Simulation summary

zircon (ZrSiO4), carbon on the silicon site
functional: DD-RSH-CAM
remark: this charge state isn't settled
distance between C and its nearest neighbor O in the +2 charge state: 1.24 Å
distance of the C atom from the lattice site, charge +2: 0.53 Å
distance between C and its nearest neighbor O in the +1 charge state: 1.27 Å
distance of the C atom from the lattice site, charge +1: 0.63 Å
distance between C and its nearest neighbor O in the 0 charge state: 1.40 Å
distance of the C atom from the lattice site, charge 0: 0.00 Å

YAG (Al5Y3O12) (space group Ia-3d), carbon on the yttrium site
functional: DD-RSH-CAM
remark: this charge state isn't settled
distance between C and its nearest neighbor O in the -4 charge state: 1.44 Å
distance of the C atom from the lattice site, charge -4: 2.60 Å
distance between C and its nearest neighbor O in the -5 charge state: 1.60 Å
distance of the C atom from the lattice site, charge -5: 2.52 Å